{"compound": "CsAg2RhF6", "space_group": "No. 148", "method": "TASK", "theoretical electronic band gap [eV]": 2.50}
{"compound": "YBiSbInO6", "space_group": "R3", "system": "at 2 GPa", "method": "evGW@r²SCAN", "theoretical electronic band gap [eV]": 4.44}
{"compound": "c-Si", "method": "DFT-HSE06", "theoretical electronic band gap [eV]": 1.18, "experiment": "band gap = 1.11 eV (300 K)"}
{"compound": "BaMgS2O8", "space_group": "R-3", "method": "DFT-HSE06", "theoretical electronic band gap [eV]": 8.16}
{"compound": "AuAsSe", "space_group": "No. 8", "method": "HSE06+D3(BJ)", "theoretical electronic band gap [eV]": 0.00}
{"compound": "Hg5S3SeTe", "space_group": "No. 160", "method": "DFT-HSE06", "theoretical electronic band gap [eV]": 0.00}
{"compound": "Ba4Au", "space_group": "Pm-3m", "method": "SG4", "theoretical electronic band gap [eV]": 0.00}
{"compound": "Mg2GaPN4", "space_group": "No. 31", "system": "(001) in-plane biaxial strain of +1.6%", "method": "DFT-HSE06", "theoretical electronic band gap [eV]": 3.84}
{"compound": "Sc2TiCo3", "space_group": "No. 10", "method": "DFT-PBEsol", "theoretical electronic band gap [eV]": 0.00}
{"compound": "Ti2TaW2N5", "space_group": "No. 156", "method": "DFT-HSE06", "theoretical electronic band gap [eV]": 0.00}
{"compound": "CoAsS", "space_group": "No. 31", "system": "shear strain of +2.4% between the [010] and [001] directions", "method": "PBEsol+DMFT", "theoretical electronic band gap [eV]": 0.00, "experiment": "unstrained CoAsS (cobaltite, Pca21): band gap = 0.6 eV (298 K)"}
{"compound": "Na2SrBiF", "space_group": "No. 123", "method": "r²SCANh", "theoretical electronic band gap [eV]": 1.27}
{"compound": "Mg2Ti2Pd", "space_group": "I4/mmm", "method": "DFT-r2SCAN", "theoretical electronic band gap [eV]": 0.00}
{"compound": "Sc3GaAlN5", "space_group": "No. 107", "method": "mTASK", "theoretical electronic band gap [eV]": 1.31}
{"compound": "GeZr2TiO8", "space_group": "No. 35", "method": "vdW-DF-cx", "theoretical electronic band gap [eV]": 2.11}
{"compound": "Ga3Al2As5", "space_group": "I-4m2", "method": "DSH", "theoretical electronic band gap [eV]": 2.01, "experiment": "Al0.40Ga0.60As (alloy, F-43m): band gap = 1.92 eV (film, 296 K, band-edge photoluminescence peak energy, composition by AES)"}